DFT results

Formula; Space group; Theory; Colour CIELAB (L*); Colour CIELAB (a*); Colour CIELAB (b*); Colour CIELAB (C*)
Ni2GeTe; Pmmn; DFT (r2SCAN); 80; 0.00; 18; 18